ZrRhZnIn (#216); r2SCAN; formation energy -0.55 eV per atom
BaCuIn4 (#51); r2SCAN; formation energy -0.32 eV per atom
V2WZn (#123); r2SCAN; formation energy -0.03 eV per atom
TiSnS3 (Pnma); r2SCAN+rVV10; formation energy -1.12 eV per atom
C40H26K2O8 (#15); r2SCAN+rVV10; formation energy -0.29 eV per atom
Cs3VO3S (P21/m); r2SCAN+rVV10; formation energy -2.22 eV per atom
Y6Ni2Ir (Immm); r2SCAN; formation energy -0.39 eV per atom
Y2NiGa2 (C2/m); r2SCAN; formation energy -0.68 eV per atom
SrPa2PuO8 (#119); r2SCAN; formation energy -3.76 eV per atom
tungsten phosphide (#187); r2SCAN; formation energy -0.43 eV per atom
Au2F5 (#2); r2SCAN; formation energy -1.09 eV per atom
(NH4)4P4S8·2H2O (#55); r2SCAN+rVV10; formation energy -0.50 eV per atom